Calculated properties

Task: estimate the DFT-r2SCAN result for the Si vacancy on Ni/Si-terminated fluorite NiSi2(110) (ideal cut) (remark: not checked against measurements; this ideal face wouldn't be stable in equilibrium).
Answer: hTST prefactor for jumps in the [1̄10] direction 42 THz and magnitude of the imaginary frequency at the saddle point, along [1̄10] 2.5 THz

Task: estimate the PBEsol on rescaled r²SCAN geometries result for a free-standing (100) slab, 0.63 nm thick, of molybdenum (Mo) [Im3̄m] (4 atomic layers, with 10.1 N atoms/nm² adsorbed in an ordered layer on the top face, 300 K, current along [001]) (remark: not checked against measurements; functionals differ widely on its moments).
Answer: ballistic conductance per unit width 11.2 G₀/nm, ballistic conductance per unit area 1.38 ×10¹⁵ S/m², area-normalized ballistic conductance relative to bulk 1.05, σ/σ_bulk (same constant τ) 0.524, G↑/(G↑ + G↓) in the ballistic limit (↑ = majority spin) 54 % and ballistic conductance relative to the clean film along the same crystal direction 0.996

Q: What does r²SCAN+rVV10 give for a 4-atom Ru cluster on bare CoSi2(111), ending in a Si-Co-Si trilayer (lowest flat-lying form) (remark: the flat form isn't level)?
A: The closest Ru···Ru contact within the cluster is 2.48 Å, the d_min to surface Si is 2.34 Å, the cluster net charge from Bader analysis is -2.08 e, the Σm_Hirshfeld over the cluster atoms (spin only) is 1.5 Bohr magnetons and the E_adh (vs. isolated cluster at its as-adsorbed geometry, positive if bound) is 19.11 eV.

Task: estimate the ωB97M(2)//PBE0-D3(BJ) result for the gas-phase reaction Al(CH3)BrCl → AlBr + CH3Cl (remark: the same calculation in ωB97M-V missed its lab check on main-group barriers; the program warned about an electronic state).
Answer: ΔH‡(298 K), single step 434.8 kJ mol⁻¹

Task: estimate the LC-ωPBE-D3(BJ)/SMD//B3LYP-D4 result for the aqueous cleavage of the Si-N bond of Si(OH)3-NHSiH3 (a cluster model of silicon nitride) by water (helped by NH4⁺) (3 further explicit waters, etchant at 1 mol/L, associative path) (remark: this method missed its lab check; ωB97M-V's Si-N barriers are far below those from measured etch rates).
Answer: ΔG‡ at 25 °C (maximum rise in G from the reactants or any prior minimum) 70.0 kJ mol⁻¹ and lg(k/s⁻¹) per bond from Eyring theory at 25 °C and c(etchant) = 1 mol/L 0.5

Q: What does DFT-r2SCAN give for off-center O_Si in niobium disilicide (NbSi₂) [P6₂22]?
A: The relaxation volume in a 243-site supercell is 2.8 Å^3, the separation between the defect atom and its nearest Si neighbour is 1.71 Å, the O defect-atom offset from the site center, Δr is 1.32 Å and the Q_Bader(O), defect atom is -1.50 e.

Q: What does r²SCAN+rVV10 give for a regular In-O bond near the interface of amorphous Al2O3 on amorphous InGaZnO4 (2.0 Å into the amorphous InGaZnO4 from interface 1, total charge 0, reaction: In-O + H2 → In-H + H-O) (remark: one path at one site in one model; the bonds that change differ from those named; not checked against measurements)?
A: The forward reaction barrier is 0.74 eV, the reverse activation energy is 1.30 eV and the energy of reaction (final minus initial state) is -0.56 eV.

Q: What does DFT-r2SCAN give for an O atom (bonded to 3 In and 1 Zn; 3.17 Å from the defect) at interstitial H (charge +1; as a hydroxyl; nearest metals Ga at 2.5 Å, Ga at 2.6 Å, Ga at 2.7 Å, In at 2.8 Å and Zn at 2.8 Å) in InGaZnO₄ quenched into the amorphous state at 270 K ps⁻¹ (remark: such values missed their lab check; a learned potential made the glass)?
A: The NQCC C_Q for ¹⁷O is -3.58 MHz and the quadrupole asymmetry parameter η is 0.19.

Q: What does r²SCAN on HSE06 geometries give for the Ge_Hf defect in hafnium zirconate (HfZrO₄) [Pc] (polar orthorhombic phase, Hf and Zr in alternate (001) planes, charge +1, spin 1/2, about C1 symmetry, nucleus: O with 2 Hf at 2.01 to 2.24 Å and 1 Zr at 2.15 Å, 2.76 Å from the atom with the most spin) (remark: in a test radical the isotropic part was over 25% off the all-electron value)?
A: The a_iso(¹⁷O) is -10.6 MHz and the oxygen-17 anisotropic hyperfine constant b, defined by A∥ = a + 2b is -9.47 MHz.

Q: What does ωB97M-V//r²SCAN+rVV10 give for trimethylaluminium adsorbed on a full inhibitor layer of aniline (bound by aniline + OH* → C6H6N* + H2O; 4.5 per nm²) on a-Al₂O₃ with a surface OH coverage of 7.2 per nm² (1.11 nm² cell) (remark: not checked against measurements; one patch of a glass that a learned potential made; the slab has a lower form)?
A: The adsorption energy for molecular (undissociated) adsorption, negative if favorable is -0.52 eV.

Task: estimate the DFT-r2SCAN result for O_C–C_Si in 4H-carborundum [P6₃mc] (4H polytype, charge +2, Cs symmetry, atom: the defect's O, with 3 Si as neighbours).
Answer: highest single-atom vibrational wavenumber with all other atoms frozen 519 cm⁻¹, Einstein wavenumber along the intermediate principal axis (all other atoms fixed) 504 cm⁻¹ and Einstein wavenumber along the softest principal axis (all other atoms fixed) 407 cm⁻¹

Task: estimate the ωB97M-V/C-PCM//B3LYP-D4 result for aqueous-phase Si–O bond cleavage by H2O in the SiF₃-OGe(OH)₃ model cluster for the oxide of SiGe (3 further explicit waters, in pure water, associative path) (remark: this method missed its lab check).
Answer: ΔG(INT3, adduct) vs. separated reactants at 25 °C 20.6 kJ mol⁻¹, G(TS4) − G(separated reactants) for Si-O cleavage at 25 °C 32.7 kJ mol⁻¹ and relative Gibbs energy of the post-reaction complex (25 °C, separated reactants as zero) 27.5 kJ mol⁻¹

Q: What does DFT-r2SCAN give for w-ZnO with 4.17% Si and 4.17% compensating vacancies on the cation sublattice (stress-free, one quasi-random Zn44Si2O48 cell) (remark: not checked against measurements)?
A: The low-frequency dielectric constant for E ⊥ c, clamped cell is 8.89 and the ε_∥(0) for E ∥ c at fixed strain is 10.02.

Task: estimate the RPBE on rescaled r²SCAN geometries result for a free-standing (001) slab, 0.84 nm thick, of nickel monosilicide (NiSi) [Pnma] (12 atomic layers, both faces Si-terminated and cut 0.59 Å above the next Ni layer, with 5.9 F atoms/nm² adsorbed in an ordered layer on the top face, 300 K, current along [010]) (remark: not checked against measurements).
Answer: ballistic conductance per unit width 6.19 G₀/nm, ballistic conductance per unit area 0.565 ×10¹⁵ S/m², area-normalized ballistic conductance relative to bulk 1.00 and σ/σ_bulk (same constant τ) 0.816

Task: estimate the HSE06 on r²SCAN geometries result for an In atom (with a share of the trapped electrons; neighbours O at 2.16, 2.17, 2.23 and 2.27 Å; nearest metal Ga at 2.75 Å; 1.75 Å from the defect) at an O vacancy (charge 0; the missing O was bonded to 2 In, 1 Ga and 1 Zn; nearest metals Ga at 1.6 Å, In at 1.7 Å, Zn at 2.1 Å, In at 2.5 Å and In at 3.5 Å) in amorphous In-Ga-Zn-O (In:Ga:Zn = 2:3:1) (remark: such values missed their lab check, which had only other elements; a learned potential made the glass).
Answer: indium-115 quadrupolar coupling C_Q 267 MHz and quadrupole asymmetry parameter η 0.35

Task: estimate the DFT-r2SCAN result for gallium on a nickel site at an antiphase domain boundary lying on (112) in nickel monoaluminide (NiAl) [Pm3̄m] (with a shift of 1/2[11-1]) (remark: not checked against measurements).
Answer: segregation energy at the site closest to the fault plane (negative = bound) -0.960 eV

Task: estimate the RPBE//r²SCAN+rVV10 result for the ligand transfer F* + SiHCl(CH3)2 → Cl* + SiHF(CH3)2, which hands Cl to a top Ga atom (originally bonded to 5 F) on GaF₃(011̄2) at its fivefold site (2.01 nm² cell) (remark: r2SCAN+rVV10 missed its lab check on barriers).
Answer: reaction barrier with respect to the adsorbed reactant 0.53 eV, E_TS − E_separated reactants 0.50 eV and barrier for the reverse step, starting from the adsorbed products 0.53 eV

Q: What does rev-vdW-DF2//r²SCAN+rVV10 give for the reaction O(surface) + 1/2 S2(g) → S(surface) + 1/2 O2(g) on initially bare anatase TiO2(101), after replacing 7.8 O per nm² by S (1.16 nm² cell) (remark: not checked against measurements)?
A: The mean differential reaction energy over the range from zero to this coverage is 2.14 eV.

Task: estimate the HISS result for a near-interface Ga dangling bond backed by three N, Al₂O₃ on Al₀.₂₅Ga₀.₇₅N(0001) (0.8 Å into the Al0.25Ga0.75N from interface 1, the Ga face, (0001), of Al0.25Ga0.75N against Al2O3) (remark: one site in one model; the same calculation in HSE06 failed its lab check on Si and SiC).
Answer: +1/0 CTL relative to the Al₀.₂₅Ga₀.₇₅N VBM 3.48 eV and 0/-1 CTL relative to the Al₀.₂₅Ga₀.₇₅N VBM 3.99 eV

Task: estimate the r²SCAN+rVV10//rev-vdW-DF2 result for CH₃CO(ads) on Co(0001) (remark: the same calculation in rev-vdW-DF2 missed its lab check).
Answer: formation energy (gas-phase references: CH₄, H₂O, H₂) 1.99 eV

Task: estimate the HSE06 on r²SCAN geometries result for an In atom (bonded to 6 O at 2.12 to 2.36 Å) in amorphous In-Ga-Zn oxide (In:Ga:Zn = 5:1:6) (defect-free, quenched sample 4) (remark: such values missed their lab check, which had only other elements; a learned potential made the glass; the sign means little, as η is near 1).
Answer: indium-115 quadrupolar coupling C_Q 183 MHz

Task: estimate the DFT-PBEsol result for the band of the symmetric N-H stretch of weakly hydrogen-bonded NH2 bonded to Si (one mode per cell) at the reacting site after the step N-H* + SiMe2(NMe2)2 → N-SiMe2(NMe2)* + HNMe2 on β-Si3N4(0001) with 6.0 NH2 and 6.0 NH per nm² (1.5 nm² cell) (remark: not checked against measurements; the product may have lower forms; rough, from few k-points).
Answer: infrared band strength per cell, summed over the two in-plane axes 38 km/mol

Q: What does DFT-HSE06 give for H interstitial near Si₃N₄ on both polar faces of GaN (0.0 Å into the amorphous Si3N4 from interface 2, the N face, (000-1), of GaN against Si3N4, bonded to 1 N at charge +1, bonded to 1 N at charge -1) (remark: one site in one model; the defect moves or rebonds away from this site; the H stays a proton, with its electrons on the stack's own atoms; this method missed its lab check; includes rebonding)?
A: The mass-weighted structural difference between the equilibrium geometries in charge states +1 and -1 is 9.3 amu^½ Å.

Q: What does RPBE give for zinc monoxide (ZnO) [P6₃mc] (wurtzite structure, in shear on (11-20) along [0001], other stresses relaxed)?
A: The true (Cauchy) shear stress when sheared by 1.4% is 0.52 GPa, the true (Cauchy) shear stress when sheared by 3.5% is 1.30 GPa, the true (Cauchy) shear stress when sheared by 7% is 2.60 GPa, the true (Cauchy) shear stress when sheared by 10.5% is 3.90 GPa, the true (Cauchy) shear stress when sheared by 14% is 5.19 GPa and the true (Cauchy) shear stress when sheared by 17.5% is 6.47 GPa.

Task: estimate the transition-state theory on r²SCAN+rVV10 result for the reaction Si-CH3 + HF → Si-F + CH4 of one molecule with one Si-CH3 bond in porous organosilicate glass (SiCOH) with a CH3:Si ratio of 2:3 (Si₂₇C₁₈O₄₅H₅₄ model) (at one 1.84 Å bond picked for a low transition state, with the attacked Si bonded to O at 1.62, O at 1.62, O at 1.63 and C at 1.84 Å, and the leaving C to H at 1.09, H at 1.10, H at 1.10 and Si at 1.84 Å at angles of 110°, 111° and 111° to the bond) (remark: not checked against measurements; the glass is a bond-switching model; no tunnelling or back reaction).
Answer: pre-exponential factor including the ZPE term at 900 °C (log10 of the value in s⁻¹) 12.6

Q: What does DFT (LDA) give for w-Al₀.₆₇Sc₀.₃₃N with 6.25% Si and 2.08% compensating vacancies on the cation sublattice (stress-free, one quasi-random Al28Sc16Si3N48 cell) (remark: not checked against measurements)?
A: The unit-cell edge length a is 3.230 Å and the lattice constant c is 4.947 Å.

Task: estimate the r²SCAN on r²SCAN+rVV10 geometries result for the reaction S-S + HF → S-F + H-S of one molecule with one S-S bond in amorphous GeS₂ network (at one 2.06 Å bond picked for a low transition state, with the attacked S bonded to 2 S, and the leaving S to 1 S and 1 Ge at an angle of 96° to the bond) (remark: the same calculation in r2SCAN+rVV10 missed its lab check on reaction energies; a learned potential made the glass).
Answer: reaction energy ΔE referenced to the isolated molecule and the bare glass, negative if favorable 1.35 eV

Task: estimate the PBE0-D3(BJ)//ωB97X-D3(BJ) result for the gas-phase dissociative electron attachment e⁻ + GaMe2(SH) → GaMe(SH) + CH3⁻ (remark: not checked against measurements).
Answer: thermodynamic energy threshold E_thr at 0 K 3.16 eV

Q: What does optB88-vdW//rev-vdW-DF2 give for the reaction Rh(C2H5)F5* → Rh(C2H4)F5* + H* on Rh(111) (remark: this method puts whole depositions too far uphill)?
A: The reaction energy with each species adsorbed separately is -0.25 eV.

Q: What does ωB97M-V//r²SCAN+rVV10 give for the reaction Zn(py)* + 2 F* → Zn vacancy + ZnF2(py)(g) (py = pyridine) at a top Zn atom (originally bonded to 5 F) on ZnF2(110) (1.65 nm² cell) (remark: not checked against measurements)?
A: The etch product desorption energy is 4.39 eV.

Task: estimate the rev-vdW-DF2 result for the reaction Hf(N(CH3)2)N* + H* → HfN* + HN(CH3)2* on Hf/N-terminated HfN(100) (remark: this method puts whole depositions too far uphill; the program warned about an electronic state).
Answer: reaction energy with each species adsorbed separately 1.07 eV

Q: What does optB88-vdW//rev-vdW-DF2 give for N(CH₃)₃/δ-Ni₂Si(100) (Ni-terminated, axes b < a < c) (remark: the same calculation in rev-vdW-DF2 missed its lab check on binding energies)?
A: The harmonic-oscillator adsorption free energy at 10 Pa, 200 °C is -0.28 eV, the harmonic-oscillator adsorption free energy at 10 Pa, 300 °C is -0.03 eV and the harmonic-oscillator adsorption free energy at 10 Pa, 400 °C is 0.22 eV.